DFT results

1. Mg4PdPt2 (R-3m): r2SCAN ε2 at 3 eV excluding the intraband (Drude) term 7.5, ε2 at 5 eV excluding the intraband (Drude) term 3.6